Crystal & Space group & Case & Method & Remark & Result \\
\hline
elemental silicon (Si) & No. 227 & interstitial C at the perfect 60° dislocation, Burgers vector 1/2⟨110⟩, line along ⟨110⟩, glide plane (111), core structure: glide set, with a 5/7 ring and its core atoms paired along the line, one defect per 15.4 Å of line & r²SCAN & this method missed its lab check; the clean dislocation would itself be charged & segregation energy to the dislocation for charge state 0, sign chosen so that positive means attraction 1.95 eV \\
carborundum (SiC) & No. 186 & substitutional Ti on the Si site at the C core of the basal 90° Shockley partial dislocation, 4H polytype, Burgers vector 1/3⟨1-100⟩, line along ⟨11-20⟩, glide plane (0001), core structure: glide set, with the double-period reconstruction, one defect per 12.3 Å of line & r²SCAN & this method missed its lab check in Si & segregation energy to the dislocation for charge state 0, sign chosen so that positive means attraction 0.74 eV \\
GaN & P63mc & Cr on Ga's site at the threading edge (a-type) dislocation, Burgers vector 1/3⟨11-20⟩, line along [0001], glide plane (1-100), core structure: 5/7 ring, one defect per 10.4 Å of line & r²SCAN & this method missed its lab check in Si & dislocation binding energy (positive = attractive), E$_F$ at 51% of the gap above the VBM, charge 0 at the core and +1 in the bulk 0.88 eV; segregation energy to the dislocation for charge state +1, sign chosen so that positive means attraction 0.80 eV; segregation energy to the dislocation for charge state 0, sign chosen so that positive means attraction 1.49 eV \\
W & Im-3m & In on W's site at the 1/2⟨111⟩ screw dislocation, Burgers vector 1/2⟨111⟩, line along ⟨111⟩, one defect per 8.2 Å of line & GGA-PBEsol & the same calculation in r2SCAN missed its lab check & binding energy to the dislocation (positive = attractive) 0.75 eV \\
elemental rhodium (Rh) & No. 225 & substitutional Sn on the Rh site at the 1/2⟨110⟩ edge dislocation, 1/2⟨110⟩(111) slip system, dislocation line along ⟨112⟩, one defect every 9.3 Å along the dislocation & r2SCAN on PBEsol geometries & this method missed its lab check in other metals & binding energy to the dislocation (positive = attractive) 0.63 eV \\
Mo & Im-3m & Mn on Mo's site at the 1/2⟨111⟩ screw dislocation, Burgers vector 1/2⟨111⟩, line along ⟨111⟩, one defect per 8.1 Å of line & r2SCAN on PBEsol geometries & this method missed its lab check in other metals & binding energy to the dislocation (positive = attractive) 0.37 eV \\
GaAs & F-43m & Ga vacancy at the Ga core of the 90° Shockley partial, Burgers vector 1/6⟨112⟩, line along ⟨110⟩, glide plane (111), core structure: glide set, with the double-period reconstruction, one defect per 16.0 Å of line & HSE06 on r2SCAN geometries & the same calculation in r2SCAN missed its lab check in Si; includes the potential of a charged line, which depends on the cell & defect–dislocation binding energy at E$_F$ = E$_V$ + 0.45 eV, positive for attraction 2.63 eV; defect–dislocation binding energy at E$_F$ = E$_V$ + 1.19 eV, positive for attraction 0.59 eV \\
Ge & Fd-3m & Co on Ge's site at the 30° Shockley partial, Burgers vector 1/6⟨112⟩, line along ⟨110⟩, glide plane (111), core structure: glide set, with its core atoms paired along the line, one defect per 16.1 Å of line & r²SCAN & this method missed its lab check in Si & segregation energy from the bulk (charge state -2) to the dislocation core (charge state -1), Fermi level at mid-gap, sign chosen so that positive means attraction 0.66 eV; segregation energy to the dislocation for charge state -1, sign chosen so that positive means attraction 0.60 eV \\
Cu & Fm-3m & P on Cu's site at the 1/2⟨110⟩ edge dislocation, Burgers vector 1/2⟨110⟩, line along ⟨112⟩, glide plane (111), one defect per 8.7 Å of line & RPBE on PBEsol geometries & the same calculation in r2SCAN missed its lab check & binding energy to the dislocation (positive = attractive) 0.25 eV \\